Simulation summary

[revTPSS] FeCo2CSn (P4/mmm), +3.38% shear strain between [001] and [110]: net magnetic moment μ = 0.55 μ_B/atom
[LDA] Ge2N2O (Cmc21, orthorhombic), -2.4% biaxial strain parallel to (100): me* = 0.33 m₀
[rev-vdW-DF2] Si2CGe (P3m1), +1.5% uniaxial strain along [1-100]: density of states N(E) averaged over approximately EF ± 0.4 eV = 0.218 states/eV per atom
[PET-MAD-S 1.6 (machine-learned potential)] ScVGaAs (Pmn21), at 16 GPa: mean atomic volume = 14.7 Å^3/atom
[GFN1-xTB (tight binding)] AlB5N5P (Cm, monoclinic): mean atomic volume = 12.3 Å^3/atom
[rev-vdW-DF2] TaSi3C4 (P3m1, trigonal): density of states N(E) averaged over approximately EF ± 0.2 eV = 0.310 states/eV per atom
[PBE+D3(BJ)] InGaPSb (P3m1, trigonal): calculated band-gap energy = 0.00 eV
[HSE] WMoO6, isolated sheet, strained +1.6% along both in-plane axes: calculated smallest direct gap = 1.771 eV
[GGA-PBEsol] In2Ga3N5 (C2): lattice parameter a = 10.41 Å, b = 4.699 Å, unit-cell edge length c = 7.374 Å, crystal density = 6.566 g cm⁻³, ⟨dNN⟩ = 1.990 Å, β (conventional cell) = 134.5 °
[rev-vdW-DF2] Nb3MoSe8 (Pmm2, orthorhombic): formation energy = -0.81 eV per atom
[GGA-PBEsol] ScGaO3 (R3c, rhombohedral), -3% strain along the [0001] axis, no transverse cell relaxation: me* = 0.53 m₀
[GGA-PBEsol] TaNbP2 (Imm2), +2% biaxial strain in the (001) plane: longest P bond length in the first coordination shell = 2.554 Å, out-of-plane strain normal to (001) = -1.751 %